Computed values

When a Si₂Ge≡Ge• centre near the SiO<sub>2</sub>/relaxed Si<sub>0.25</sub>Ge<sub>0.75</sub>(001) interface (0.9 Å into the Si0.25Ge0.75 from interface 1, total charge 0, reaction: Ge-H + H′2 → Ge-H′ + HH′) is calculated with r2SCAN+rVV10 (remark: one path at one site in one model; the products have a lower arrangement; the same calculation in HSE06 missed its lab check), the E<sub>final</sub> − [E(isolated neutral passivated site) + E(H<sub>2</sub>, gas)] is 0.62 eV.